| formula | case | functional | Bader charge of the Sn atom [e] | overall QTAIM (Bader) charge of the ligands [e] | displacement of the Sn atom toward the vacuum [Å] | minimum bond length of the Sn atom to the surface [Å] | residual coordination number of the Sn atom to the surface |
|---|---|---|---|---|---|---|---|
| SnF4(001) | top Sn atom (originally bonded to 6 F) carrying 3 HCOO (the surface has 3 F fewer), 1.65 nm² cell | r²SCAN+rVV10 | 2.72 | -1.74 | 0.83 | 2.01 | 2 |